Calculated properties

According to r2SCAN, TiZrTa2N4 (space group Cmmm) has a volumetric mass density of 10.81 g/cm3, an average nearest-neighbour interatomic distance of 2.171 angstrom, a lattice parameter a of 6.234 angstrom, a b-axis length of 8.809 angstrom, a lattice parameter c of 3.115 angstrom and an avg. NN distance at the Ta site (6 neighbors) of 2.204 angstrom.
According to r2SCAN, AuPd2Sc3 (space group P4/mmm) has a volumetric mass density of 8.199 g/cm3, an average nearest-neighbour interatomic distance of 2.870 angstrom, a lattice parameter a of 3.328 angstrom, a lattice parameter c of 9.959 angstrom and an avg. NN distance at the Au site (8 neighbors) of 2.921 angstrom.
At the r2SCAN level, AlSc2 (space group I4/mmm) shows a volumetric mass density of 3.045 g/cm3, an average nearest-neighbour interatomic distance of 2.977 angstrom, a lattice parameter a of 3.145 angstrom, a lattice parameter c of 12.89 angstrom and an avg. NN distance at the Sc site (8 neighbors) of 3.061 angstrom.
According to r2SCAN, PbSr2Ge3Sb3As (space group Cm) has a volumetric mass density of 5.847 g/cm3, an average nearest-neighbour interatomic distance of 2.842 angstrom, a lattice parameter a of 18.60 angstrom, a b-axis length of 4.301 angstrom, a lattice parameter c of 7.458 angstrom and a β (conventional cell) of 97.89 degrees.
According to r2SCAN, L12 Mn3Ge (-2.4% uniaxial strain along [001]) has a volumetric mass density of 7.348 g/cm3, an average nearest-neighbour interatomic distance of 2.654 angstrom, a shortest Mn nearest-neighbour distance of 2.654 angstrom, a longest Mn–X distance (X = first-shell neighbor) of 2.695 angstrom and an average strain perpendicular to the loading direction of 0.760 %.
At the r2SCAN level, La2PtGa3 (space group Imm2) shows a volumetric mass density of 8.008 g/cm3, an average nearest-neighbour interatomic distance of 2.744 angstrom, a lattice parameter a of 4.174 angstrom, a b-axis length of 4.439 angstrom, a lattice parameter c of 15.27 angstrom and an avg. NN distance at the Ga site (3 neighbors) of 2.505 angstrom.
According to r2SCAN, Cs8AsPI2 (space group C2/m) has a volumetric mass density of 3.397 g/cm3, an average nearest-neighbour interatomic distance of 3.601 angstrom, a lattice parameter a of 20.39 angstrom, a b-axis length of 6.327 angstrom, a lattice parameter c of 10.96 angstrom and a β (conventional cell) of 100.3 degrees.
According to PBEsol, MgSO4 (space group I-4) has a volumetric mass density of 1.927 g/cm3, an average nearest-neighbour interatomic distance of 1.557 angstrom, a lattice parameter a of 5.216 angstrom, a lattice parameter c of 7.624 angstrom and an avg. NN distance at the Mg site (4 neighbors) of 1.939 angstrom. In experiments on MgSO4 (orthorhombic), the density is 2.908 g/cm³ (calculated from X-ray cell).
At the r2SCAN level, Pt2Nb5Ta3 (space group Amm2) shows a volumetric mass density of 13.33 g/cm3, an average nearest-neighbour interatomic distance of 2.772 angstrom, a lattice parameter a of 3.531 angstrom, a b-axis length of 4.380 angstrom, a lattice parameter c of 22.52 angstrom and an average distance from Nb to its 14 nearest neighbors of 3.046 angstrom.
According to r2SCAN+D3(BJ), Tl2MgSe4 (space group R-3m) has a volumetric mass density of 6.316 g/cm3, an average nearest-neighbour interatomic distance of 2.632 angstrom, a lattice parameter a of 4.127 angstrom, a lattice parameter c of 40.04 angstrom and an avg. NN distance at the Tl site (4 neighbors) of 2.674 angstrom.
According to r2SCAN, NaPS (space group P21/m) has a volumetric mass density of 2.138 g/cm3, an average nearest-neighbour interatomic distance of 2.297 angstrom, a lattice parameter a of 5.713 angstrom, a b-axis length of 3.623 angstrom, a β (conventional cell) of 96.54 degrees and an avg. NN distance at the Na site (4 neighbors) of 2.833 angstrom.
At the PBEsol level, Au2AgSn3In2 (space group P-4m2) shows a volumetric mass density of 10.34 g/cm3, an average nearest-neighbour interatomic distance of 3.050 angstrom, a lattice parameter a of 4.559 angstrom, a lattice parameter c of 8.406 angstrom and an avg. NN distance at the Sn site (12 neighbors) of 3.166 angstrom.